Computed values

Task: estimate the DFT (r2SCAN) result for a Si dangling bond (backed by three Si, a centre of the Pb family) with added H near the interface of SiO₂ on Si(001) (distance from interface 1 into the Si: 1.0 Å) (remark: one site in one model; a lower structure may be missing; the same calculation in HSE06 missed its lab check).
Answer: binding energy (positive if bound) relative to interstitial H 7.1 Å into the Si (Fermi level at the VBM of Si) 2.22 eV, binding energy (positive if bound) relative to interstitial H 7.1 Å into the Si (Fermi level at mid-gap of Si) 2.60 eV and binding energy (positive if bound) relative to interstitial H 7.1 Å into the Si (Fermi level at the CBM of Si) 2.38 eV